With rev-vdW-DF2, we obtain for solid Mg2(NiPr2)2(tBu)2 (molecular crystal, sp. gr. P21/c, Z(primitive) = 4) an average Mg–C bond length of 2.169 Å, an average Mg–N bond length of 2.113 Å, a mean ligand-bridged Mg–Mg distance of 2.915 Å, a minimum intermolecular C–H distance of 2.87 Å, a shortest H···H contact between neighboring molecules of 2.30 Å and a shortest C···C contact between neighboring molecules of 3.57 Å.